First-principles data

B2GP-PLYP-D3(BJ)//ωB97X-D3(BJ) run on reaction RuOF4(g) + e⁻ → RuOF3⁺(g) + F(g) + 2e⁻ (remark: not checked against measurements) finished: thermochemical onset at 0 K = 13.91 eV
r2SCAN + defect scattering theory run on cubic Al3 Sc1 (Pm-3m, No. 221), Al_{i} (remark: not checked against measurements) finished: Δρ_0/c in the dilute limit = 9.68 μΩ cm per at.%
RPBE//rev-vdW-DF2 run on N(CH3)3* → CH3N(CH2)CH3* + H* on the Al-terminated RuAl(100) surface finished: reaction barrier measured from the adsorbed reactant = 1.52 eV, saddle-point energy with respect to the gaseous reactant = 1.35 eV
HSE06 hybrid DFT run on CuAu-I ordered InGaAs2 (P-4m2), In on As's site, net spin 1 μB at charge +1 and 0 μB at charge 0 finished: (+/0) donor level above the valence band = 0.20 eV, (+/0) donor level below the conduction band = 0.43 eV